DFT results

Task: estimate the HSE06 result for Mg2ScCu(100) surface in #139 (4.5 Å film) (remark: doubtful: it includes the strain energy of another functional's geometry).
Answer: surface energy σ 1.04 J m⁻²

Q: What does r2SCAN give for PtPdNi2Si4 in #6?
A: The density of states within about 0.4 eV of the Fermi energy is 0.298 states/eV per atom.